According to DFT-r2SCAN, IrTa in #51 (remark: not checked against measurements; the lattice has imaginary phonons at 295 K in one or more functionals) has a SF, summed over both spins of 34.4 Å⁻², an average carrier speed at the Fermi level of 5.39 ×10⁵ m/s and an electronic density of states at the Fermi energy, N(EF) of 0.700 states/(eV atom).
According to optB88-vdW//rev-vdW-DF2, the reaction Ru(CH2CHCH2)2(cod)* → Ru(CH2CHCH2)(CH2CCH2)(cod)* + H* on Ru(0001) precovered with 7.5 NH per nm² (1.59 nm² cell, cod: 1,5-cyclooctadiene) (remark: the same calculation in rev-vdW-DF2 missed its lab check on clean surfaces' barriers; the layer has a lower arrangement that the search missed) has an activation barrier relative to the adsorbed reactant of 0.92 eV.
At the rev-vdW-DF2 level, the band of the S-H stretch of SH bonded to Mo (one mode per cell) at the reacting site after the step O-MoCl4* + H2S → O-MoCl3(SH)* + HCl (earlier: MoCl5 binds at O-H and loses Cl as HCl) on low-cristobalite SiO2(101) (single-silanol coverage: 4.9 nm⁻²) (1.6 nm² cell) (remark: such values missed their lab check in r2SCAN+rVV10; the product may have lower forms) shows a harmonic wavenumber of 2511 cm^-1.
At the DFT-PBEsol level, the band of the antisymmetric Rh-N stretch of NH2 bonded to two Rh (2 modes per cell) at the reacting site after the step N2H4 → NH2* + NH2* (N2H4 dissociates at its N-N bond) on clean Rh(111) (1.0 nm² cell) (remark: not checked against measurements; the product may have lower forms) shows a per-cell infrared absorption intensity for light polarized normal to the surface of 0.0 km/mol.
At the r2SCAN-D4//ωB97X-D3(BJ) level, electron attachment to isolated Pt(OH)(pentane-2,4-dionato) followed by cleavage to the Pt(OH)⁻ anion and the neutral pentane-2,4-dionate radical (acac: acetylacetonato) (remark: not checked against measurements) shows a thermodynamic threshold (T = 0 K) of 1.82 eV.
At the PBEsol ΔSCF on r2SCAN+rVV10 geometries level, a Si atom (in C3H9Si; bonded to 3 C, and to Pd of the surface) of reacted SiHMe3 (split into C3H9Si (on Pd) and H (on Pd)) on clean Pd(111) (coverage 0.95 per nm²) (remark: not checked against measurements; other products may be lower) shows a core-level Si 2p3/2 binding-energy shift (relative to Si bonded to H and 3 C in gaseous SiHMe3, after adding the adsorbate-free surface's work function) of -1.41 eV.
According to RPBE//r2SCAN+rVV10, the initially bare (111) surface of Cu2O after replacing 7.3 O per nm² with 2 Cl each (1.24 nm² cell) (remark: a rebuilt layer, which a real surface needn't reach) has a change in the vacuum level from the unmodified surface, with potentials aligned deep in the slab of 1.34 eV.
At the G0W0@ωB97X-D3(BJ)//ωB97X-D3(BJ) level, gaseous AlH(vinyl) (name: hydrido(vinyl)aluminium) (remark: not checked against measurements) shows an ionization energy of occupied level 1, counted from the highest, degenerate levels grouped of 7.8 eV, an ionization energy of occupied level 2, counted from the highest, degenerate levels grouped of 10.5 eV, an ionization energy of occupied level 3, counted from the highest, degenerate levels grouped of 10.6 eV, an ionization energy of occupied level 4, counted from the highest, degenerate levels grouped of 11.0 eV, an ionization energy of occupied level 5, counted from the highest, degenerate levels grouped of 12.7 eV and an ionization energy of occupied level 6, counted from the highest, degenerate levels grouped of 13.3 eV.
At the DD-RSH-CAM level, a Rh-for-Ge substitution (Rh_Ge) in hexagonal GeO2 (remark: a charge may not be stable; a further charge may be stable) shows a lower end of the stable charge-state range of -3 e.
According to DD-RSH-CAM, a Mg interstitial defect (Mg_i) in ordered Ga0.75Al0.25P in #215 (an ordered alloy) (remark: a lower state may be missing; this method missed its lab check) has a (0/2+) CTL above the VBM of 1.90 eV and a (0/2+) CTL below the CBM of 0.48 eV.
According to HSE06 ΔSCF on r2SCAN+rVV10 geometries, a surface P atom (bonded to H and 3 In; 0.4 Å below the adsorbate-free surface's top heavy atom) beside the adsorbed product of the step H2O → OH* + H* (H2O dissociates at a bond to H) on pristine InP(110) (coverage 0.68 per nm²) (remark: its lab check passed, but had no case like this; the product may have lower forms) has a P 2p3/2 core ionization energy (relative to the vacuum level of the surface with no adsorbate, calibrated using one experimental peak) of 134.05 eV and an EB(P 2p3/2) − EB(substrate P 2p3/2) of 0.71 eV.
At the G0W0@ωB97X-D3(BJ)//ωB97X-D3(BJ) level, gaseous Hf(NMe2)2(OMe) (name: bis(dimethylamido)(methoxo)hafnium) (remark: not checked against measurements) shows an ionization energy of occupied level 19, counted from the highest, degenerate levels grouped of 26.9 eV, an ionization energy of occupied level 20, counted from the highest, degenerate levels grouped of 29.9 eV and an ionization energy of occupied level 21, counted from the highest, degenerate levels grouped of 39.1 eV.